monoclinic ZrO2 (P21/c), Hf on Zr's site next to interstitial O, charge -1, spin 1/2, about C1 symmetry, nucleus: O with 2 O at 2.04 to 2.33 Å and 3 Zr at 2.11 to 2.35 Å, part of the defect and with the most spin
functional: DFT-HSE06
remark: this charge is never the stable one
integrated p spin density inside the atomic PAW sphere: 0.519 electrons

Si-I, point defect Ni_Si
functional: DFT-HSE06
remark: this method missed its lab check
max. stable charge state q: 1 e

In₂O₃ with an amorphous structure, In atom (bonded to 6 O; 3.70 Å from the defect) at an O vacancy holding two H (charge +2; as one H on metal and a hydroxyl; the missing O was bonded to 3 In; nearest metals In at 2.2 Å, In at 2.3 Å, In at 2.4 Å, In at 3.2 Å and In at 3.2 Å)
functional: LAK on r2SCAN geometries
remark: such values missed their lab check, which had only other elements; a learned potential made the glass
¹¹⁵In quadrupolar coupling constant C_Q: -112 MHz

solid Ce2(dme)3(hfac)6, molecular solid with P21/c symmetry, 2-formula-unit primitive cell, idealized ordered version of a disordered crystal
functional: rev-vdW-DF2
remark: this method missed its lab check on differences between like compounds; this functional's sublimation energies depend on the pseudopotentials
vibrationless sublimation energy Δ_subE at 0 K: 241.8 kJ/mol
sublimation enthalpy at 298 K from the static energy with a −2RT correction: 236.8 kJ/mol
negative of the intermolecular lattice energy: 266.5 kJ/mol
molecular relaxation energy (gas-phase minimum minus isolated molecule at its crystal geometry): -24.8 kJ/mol

ZrSSe on HfSe₂ with the Se plane at the interface (Se-Zr-S upward), AbC BcA stacking, stacking listed bottom to top, anions in uppercase, layers strained to a common in-plane lattice constant
functional: r2SCAN+rVV10
remark: not checked against measurements
bilayer energy minus that of the AbC AbC stacking sequence: 24.61 meV per unit cell
vertical distance between the nearest atomic planes of adjacent layers: 3.259 Å
out-of-plane potential difference (top minus bottom, in vacuum): 54.4 mV
ω_shear (rigid layers): 10.6 cm^-1
rigid-layer breathing mode frequency: 29.6 cm^-1
electron transfer from the bottom layer to the top layer: 0.62 ×10¹² cm⁻²

amorphous phase of In-Ga-Zn-O with 4:2:3 cation stoichiometry, O atom (bonded to 2 In and 1 Zn; 2.65 Å from the defect) at an O vacancy with one H 2.2 Å away (charge -1; as H on metal; the missing O was bonded to 1 In, 1 Ga and 2 Zn; the metals nearest to the vacant site are Zn at 1.4 Å, Ga at 1.5 Å, Zn at 2.0 Å, In at 2.4 Å and Zn at 3.4 Å)
functional: DFT-r2SCAN
remark: not checked against measurements; a learned potential made the glass; it may ionize in a larger cell; metals trap two of the electrons, and in HSE06 such forms are almost never as stable as charge +1; without the cell's charged background, about 0.2 eV higher per unit of positive charge; with the core hole its sign may differ
O 1s binding energy shift without final-state effects, relative to the O average in the defect-free film: -0.39 eV
O 1s binding energy shift without final-state effects, relative to the same atom in the absence of the defect: -0.11 eV

gaseous Ni(CO)(N2), name: carbonyl(dinitrogen)nickel
functional: G0W0@ωB97X-D3(BJ)//ωB97X-D3(BJ)
remark: not checked against measurements
ionisation energy of occupied level 1, counted from the highest, degenerate levels grouped: 7.3 eV
ionisation energy of occupied level 2, counted from the highest, degenerate levels grouped: 7.3 eV
ionisation energy of occupied level 3, counted from the highest, degenerate levels grouped: 7.9 eV
ionisation energy of occupied level 4, counted from the highest, degenerate levels grouped: 15.0 eV
ionisation energy of occupied level 5, counted from the highest, degenerate levels grouped: 15.7 eV
ionisation energy of occupied level 6, counted from the highest, degenerate levels grouped: 16.6 eV

tetragonal (P42/nmc) Hf0.5Zr0.5O2 with Sc on 6.25% of the cation sites and Cl on 3.12% of the anion sites, stress-free, one quasi-random Hf15Zr15Sc2O62Cl2 cell
functional: r2SCAN+rVV10
remark: this method missed its lab check; the tetragonal cell is distorted, and is tetragonal only on average
one third of the trace of the static dielectric tensor at fixed strain: 30.5
lowest eigenvalue of the clamped static dielectric tensor: 20.7
intermediate principal value of the clamped static dielectric tensor: 33.5
largest principal static relative permittivity ε^S: 37.3

the reaction SiH3Cl* → SiH3* + Cl* on Si-terminated tetragonal WSi2(112) precovered with 14.5 Si per nm², 1.24 nm² cell
functional: harmonic transition-state theory on RPBE//rev-vdW-DF2
remark: the surface itself rearranges; the search may have missed a lower arrangement of the layer
log10(k_rev/s⁻¹) at 300 °C, per site at unit coverages: -4.5

silanol-terminated SiO₂ (α-cristobalite, (101) face) with 4.9 single ≡Si–OH sites per nm², N atom (in a molecule with no bond to the surface; bonded to H and 2 C; accepting an H bond from O, donating an H bond to O) of intact adsorbed HNEtMe, adsorbed at an areal density of 0.61/nm²
functional: HSE06 ΔSCF on r2SCAN+rVV10 geometries
remark: its lab check passed, but had no case like this; at best metastable, as a reacted form is lower
N 1s BE (vs. E_vac of the adsorbate-free surface, one-point calibration to experiment): 405.48 eV

bare (0001)-oriented slab of hexagonal La₂O₃, reacted SF6 (split into F4S (on La) and 2 × F (on La)), adsorbed at an areal density of 0.83/nm²
functional: r2SCAN on r2SCAN+rVV10 geometries
remark: other products may be lower
vacuum-level shift upon adsorption (vs. the adsorbate-free surface): 0.35 eV

dissociation of adsorbed CH₂CHNCCH₂ into adsorbed CH₂CNCCH₂ and H on the Co/Si-terminated CoSi₂(110) surface
functional: harmonic transition-state theory on optB88-vdW//rev-vdW-DF2
remark: the same calculation in rev-vdW-DF2 missed its lab check on barriers; the surface itself rearranges
lg(k_fwd/s⁻¹) at 200 °C: 5.0
lg(k_fwd/s⁻¹) at 300 °C: 6.5
lg(k_fwd/s⁻¹) at 400 °C: 7.7

amorphous oxide of Ga and Zn in the atomic ratio 1:5, O atom (bonded to 4 Zn; 3.19 Å from the defect) at interstitial H (charge -1; as a hydroxyl; nearest metals Zn at 2.5 Å, Zn at 2.5 Å, Zn at 2.6 Å, Zn at 2.6 Å and Zn at 2.9 Å)
functional: HSE06 on r2SCAN geometries
remark: such values missed their lab check; a learned potential made the glass; it may ionize in a larger cell; metals trap two of the electrons, and in HSE06 such forms are almost never as stable as charge +1; includes a lasting rearrangement of the glass
¹⁷O quadrupole coupling constant (C_Q): -1.65 MHz

polar orthorhombic (Pca21) ZrO2 with Mg on 6.25% of the cation sites and compensating vacancies on 3.12% of the O sites, (111) film at 0% biaxial strain, one quasi-random Zr30Mg2O62 cell, uniform polarization reversal with oxygen crossing the cation planes, through Pbcm
functional: HSE06 on r2SCAN+rVV10 geometries
remark: not checked against measurements
ferroelectric switching barrier: 178.0 meV per formula unit

isolated Ni adatom on monolayer WS₂ under 3% biaxial tensile strain
functional: r2SCAN+rVV10
minimum adatom–S distance at the TS of the lowest-barrier hop: 2.03 Å
hTS of the easiest hop (zero at the clean surface's outermost atom): 0.98 Å
Bader charge at the saddle point of the lowest-barrier hop: 0.37 e
absolute Hirshfeld spin moment of the adatom at the saddle point of the easiest hop: 0.00 μ_B

(2×1)-reconstructed Si₀.₅Ge₀.₅(100) surface with each dimer atom terminated by one hydrogen atom, etch step (*Ge)(*Si)(*SiH)GeH + H2O(g) → (*Ge)(*Si)GeH(OH) + *SiH2 (H2O breaking the Ge-Si dimer bond), bond cleavage at the Ge initially bound to H (1.54 Å), Si (2.40 Å), Si (2.46 Å) and Ge (2.44 Å), the broken bond being 2.46 Å long, 1.22 nm² cell
functional: r2SCAN+rVV10
remark: one random arrangement of the alloy
Ge-O distance at the transition state (a bond that the reaction forms): 2.17 Å
Si-H distance at the transition state (a bond that the reaction forms): 2.30 Å
oxygen–hydrogen separation in the transition state for the bond that breaks: 1.00 Å
germanium–silicon separation in the transition state for the bond that breaks: 3.28 Å

θ-Al₂O₃ (C2/m, no. 12), point defect Si_Al, charge +1, Cs symmetry, atom: the defect's Si, with 4 O as neighbours
functional: PBEsol at r2SCAN's lattice
highest single-atom vibrational wavenumber with all other atoms frozen: 667 cm^-1

iridium in place of an titanium atom in amorphous Ti₄₂C₁₇N₄₁, mean of the per-site values
functional: RPBE on r2SCAN geometries
remark: not checked against measurements; a learned potential made the glass; only 2 sites gave a value; sites were chosen for an easy hop of the host's atom
impurity–vacancy binding energy with a neighboring V_Ti (positive values mean attraction): -0.66 eV
ΔEa vs Ti self-diffusion, vacancy hop (barrier difference − binding): -0.04 eV

the reaction AlCpI2* → AlCpI* + I* on Al/Ir-terminated IrAl(110)
functional: harmonic transition-state theory on rev-vdW-DF2
remark: this method missed its lab check on barriers; an adsorbate's ring lies on the surface, and has nearly left its metal; no saddle was found on the path
lg(k_fwd/s⁻¹) at 200 °C: 10.6
lg(k_fwd/s⁻¹) at 300 °C: 11.2
lg(k_fwd/s⁻¹) at 400 °C: 11.6
log10(k_rev/s⁻¹) at 300 °C, per site at unit coverages: 7.3

an O vacancy with 2 N in place of 2 O beside it near the interface of amorphous SiO2 on amorphous InGaZnO4 (model 2), 6.6 Å into the amorphous InGaZnO4 from interface 1
functional: DFT-HSE06
remark: one site in one model; a nearby site is lower; a lower state of another sort isn't counted; a lower structure may be missing; involves a charge at which two N have bonded as N2 or its anion; includes a wider rearrangement of the stack; an unsure charge correction; not checked against measurements
defect passivation energy versus isolated N₂ and O₂ molecules, negative if exothermic, EF at mid-gap of amorphous InGaZnO₄: 0.08 eV

amorphous Si₃N₄ surface terminated with 4.3 NH₂ and 4.3 NH groups per nm², band of the Si-N stretch of NH bonded to Hf and Si (mixed with the bend of NH bonded to Hf and Si; one mode per cell) at the reacting site after the step N-H* + HfCl4 → N-HfCl3* + HCl, lateral cell size 1.2 nm²
functional: DFT-PBEsol
remark: not checked against measurements; one small patch, and a learned potential made the glass; the product may have lower forms
integrated IR absorption intensity per cell, polarised along the surface normal: 8.0 km/mol

vacancy of In beside an adatom of H in free-standing monolayer InSe
functional: r2SCAN+rVV10
remark: not checked against measurements
formation energy of the neutral defect relative to gas-phase H₂ and solid In: 2.07 eV

amorphous HfOF₂ model, reaction HfI3* + F* → Hf vacancy + HfFI3(g) at a top Hf atom (originally bonded to 6 F), lateral cell area of 1.39 nm²
functional: ωB97M-V//r2SCAN+rVV10
remark: not checked against measurements; a state may be metastable; one site of one small amorphous model
ΔE_des of the etch product: 2.69 eV

anatase TiO₂(001) without adsorbates, etch step *TiF3 + HF(g) → *TiF3-F + H (on 1 OH) (HF splitting its H-F bond; once the site has reacted with 3 HF), lateral cell area of 1.28 nm²
functional: r2SCAN+rVV10
remark: not checked against measurements; the surface is metastable, as it has a lower form
forward activation barrier starting from the adsorbed reactant: 0.21 eV
transition state energy with respect to the separated reactants: -0.52 eV
barrier height for the reverse reaction: 0.31 eV